Calculated properties

| Compound | Space group | System | Method | Remark | Result |
|---|---|---|---|---|---|
| sapphire (alumina) | - | As_Al | DD-RSH-CAM | - | shortest As–O bond length, q = -2 1.99 Å; As dopant offset from the lattice site at q = -2 0.84 Å; shortest As–O bond length, q = -4 1.86 Å; As dopant offset from the lattice site at q = -4 1.17 Å |
| C-type scandium oxide | - | As_i | DFT (r2SCAN) | - | shortest As–O bond length, q = +5 1.85 Å; shortest As–O bond length, q = +3 1.78 Å; shortest As–O bond length, q = +1 2.05 Å |
| paratellurite (tellurium dioxide) | - | As_O | DFT (r2SCAN) | - | shortest As–O bond length, q = +3 1.78 Å; As dopant offset from the lattice site at q = +3 1.02 Å; shortest As–O bond length, q = +1 1.90 Å; As dopant offset from the lattice site at q = +1 0.65 Å; shortest As–Te bond length, q = -1 2.51 Å; As dopant offset from the lattice site at q = -1 0.59 Å |
| magnesium aluminate spinel | - | As_Al | hybrid DFT (HSE06) | - | shortest As–O bond length, q = -4 2.12 Å; As dopant offset from the lattice site at q = -4 0.84 Å |
| tetragonal zirconia | - | As_Zr | DFT (r2SCAN) | - | shortest As–O bond length, q = +1 1.73 Å; As dopant offset from the lattice site at q = +1 0.00 Å; shortest As–O bond length, q = -1 1.91 Å; As dopant offset from the lattice site at q = -1 0.38 Å |
| HfZrO4 | P21 | interstitial As, an ordered alloy | DD-RSH-CAM | - | shortest As–O bond length, q = +5 1.78 Å; shortest As–O bond length, q = +3 1.71 Å; shortest As–O bond length, q = +1 1.80 Å; shortest As–O bond length, q = -1 1.84 Å |
| rock-salt magnesium oxide | - | As_Mg | DFT (r2SCAN) | - | shortest As–O bond length, q = -3 1.92 Å; As dopant offset from the lattice site at q = -3 1.03 Å |
| β-Ga2O3 | C2/m | As on O's site, on the 4i site with 3 Ga neighbours at a mean 1.87 Å | DD-RSH-CAM | - | shortest As–O bond length, q = +5 1.77 Å; As dopant offset from the lattice site at q = +5 1.56 Å; shortest As–O bond length, q = +1 1.88 Å; As dopant offset from the lattice site at q = +1 0.48 Å; shortest As–Ga bond length, q = -1 2.24 Å; As dopant offset from the lattice site at q = -1 0.61 Å |
| ferroelectric LiTaO3 | R3c | As on Ta's site | hybrid DFT (HSE06) | this charge state isn't settled | shortest As–O bond length, q = +2 1.80 Å; As dopant offset from the lattice site at q = +2 0.31 Å |
| tetragonal lead titanate | - | As_O, Wyckoff 1b site, 1-fold coordinated by Ti, mean neighbour distance 1.76 Å | DFT (r2SCAN) | - | shortest As–O bond length, q = +5 1.76 Å; As dopant offset from the lattice site at q = +5 1.87 Å; shortest As–O bond length, q = +3 1.83 Å; As dopant offset from the lattice site at q = +3 1.15 Å; shortest As–Ti bond length, q = +1 2.45 Å; As dopant offset from the lattice site at q = +1 0.01 Å |
| YAG (Y3Al5O12) | Ia-3d | As on Y's site | DFT (r2SCAN) | - | shortest As–O bond length, q = +2 1.88 Å; As dopant offset from the lattice site at q = +2 0.62 Å; shortest As–O bond length, q = +1 1.89 Å; As dopant offset from the lattice site at q = +1 0.57 Å; shortest As–O bond length, q = 0 2.01 Å; As dopant offset from the lattice site at q = 0 0.45 Å |
| tetragonal hafnium oxide | - | As_O | DFT (r2SCAN) | - | shortest As–O bond length, q = +7 1.77 Å; As dopant offset from the lattice site at q = +7 1.67 Å; shortest As–O bond length, q = +5 1.78 Å; As dopant offset from the lattice site at q = +5 1.57 Å; shortest As–O bond length, q = +1 1.94 Å; As dopant offset from the lattice site at q = +1 0.46 Å |
| wurtzite BeO | P63mc | As on Be's site | DFT (r2SCAN) | - | shortest As–O bond length, q = 0 1.96 Å; As dopant offset from the lattice site at q = 0 0.32 Å; shortest As–O bond length, q = -1 1.98 Å; As dopant offset from the lattice site at q = -1 0.38 Å; shortest As–O bond length, q = -3 1.97 Å; As dopant offset from the lattice site at q = -3 0.79 Å |
| rhombohedral PZT 50/50 | R3m | As_Ti | DD-RSH-CAM | - | shortest As–O bond length, q = +1 1.80 Å; As dopant offset from the lattice site at q = +1 0.13 Å; shortest As–O bond length, q = -1 1.78 Å; As dopant offset from the lattice site at q = -1 0.43 Å |
| cubic dysprosium oxide | - | As_O | hybrid DFT (HSE06) | - | shortest As–O bond length, q = +5 1.75 Å; As dopant offset from the lattice site at q = +5 2.25 Å; shortest As–O bond length, q = +3 1.82 Å; As dopant offset from the lattice site at q = +3 2.19 Å; shortest As–O bond length, q = +1 1.89 Å; As dopant offset from the lattice site at q = +1 1.38 Å |
| cubic strontium titanate | Pm-3m | As_O | hybrid DFT (HSE06) | - | shortest As–O bond length, q = +5 1.86 Å; As dopant offset from the lattice site at q = +5 0.70 Å; shortest As–O bond length, q = +3 1.81 Å; As dopant offset from the lattice site at q = +3 0.82 Å; shortest As–O bond length, q = +1 1.91 Å; As dopant offset from the lattice site at q = +1 0.15 Å |
| cuprite cuprous oxide | - | As_Cu | hybrid DFT (HSE06) | - | shortest As–O bond length, q = +1 2.03 Å; As dopant offset from the lattice site at q = +1 0.01 Å; shortest As–O bond length, q = 0 2.09 Å; As dopant offset from the lattice site at q = 0 0.00 Å; shortest As–O bond length, q = -1 1.74 Å; As dopant offset from the lattice site at q = -1 0.77 Å |
| tetragonal barium titanate | - | As_O, Wyckoff 1b site, 2-fold coordinated by Ti, mean neighbour distance 2.05 Å | DFT (r2SCAN) | the perfect host is probably unstable at 0 K | shortest As–O bond length, q = +5 1.79 Å; As dopant offset from the lattice site at q = +5 0.67 Å; shortest As–O bond length, q = +3 1.84 Å; As dopant offset from the lattice site at q = +3 0.89 Å; shortest As–Ti bond length, q = 0 2.33 Å; As dopant offset from the lattice site at q = 0 0.07 Å |
| α-quartz SiO2 | P3221 | As on O's site | hybrid DFT (HSE06) | - | shortest As–O bond length, q = +1 2.11 Å; As dopant offset from the lattice site at q = +1 1.11 Å; shortest As–Si bond length, q = 0 2.23 Å; As dopant offset from the lattice site at q = 0 0.83 Å; shortest As–Si bond length, q = -1 2.18 Å; As dopant offset from the lattice site at q = -1 0.87 Å |
| ceria (CeO2) | Fm-3m | As_i | hybrid DFT (HSE06) | - | shortest As–O bond length, q = +5 1.72 Å; shortest As–O bond length, q = +3 1.90 Å; shortest As–O bond length, q = +2 1.92 Å; shortest As–O bond length, q = 0 1.78 Å; shortest As–O bond length, q = -1 1.81 Å |
| monoclinic tungsten trioxide | P2_1/c | As_O, 4e site, 2-fold W coordination, ⟨d⟩ = 1.91 Å | DFT (r2SCAN) | - | shortest As–O bond length, q = +5 1.84 Å; As dopant offset from the lattice site at q = +5 2.56 Å |
| ZnInGaO4 | R3m | interstitial As | hybrid DFT (HSE06) | this charge state isn't settled | shortest As–O bond length, q = +3 1.80 Å; shortest As–O bond length, q = +1 1.82 Å |
| rhombohedral yttrium oxyfluoride | R-3m | As_Y | hybrid DFT (HSE06) | - | shortest As–O bond length, q = +2 1.68 Å; As dopant offset from the lattice site at q = +2 0.70 Å; shortest As–O bond length, q = 0 1.82 Å; As dopant offset from the lattice site at q = 0 0.40 Å; shortest As–O bond length, q = -2 1.90 Å; As dopant offset from the lattice site at q = -2 0.94 Å |
| rutile titanium dioxide | - | As_O | DFT (r2SCAN) | this charge state isn't settled | shortest As–O bond length, q = +5 1.74 Å; As dopant offset from the lattice site at q = +5 1.43 Å; shortest As–Ti bond length, q = -1 2.37 Å; As dopant offset from the lattice site at q = -1 0.66 Å |
| rutile germanium dioxide | - | As_O | DFT (r2SCAN) | - | shortest As–O bond length, q = +5 1.78 Å; As dopant offset from the lattice site at q = +5 1.31 Å; shortest As–O bond length, q = +3 1.82 Å; As dopant offset from the lattice site at q = +3 1.14 Å; shortest As–O bond length, q = +1 1.99 Å; As dopant offset from the lattice site at q = +1 0.70 Å |
| A-lanthanum oxide | - | As_i | DFT (r2SCAN) | this charge state isn't settled | shortest As–O bond length, q = +5 1.87 Å; shortest As–O bond length, q = +3 1.78 Å; shortest As–O bond length, q = -1 1.84 Å; shortest As–La bond length, q = -3 2.75 Å |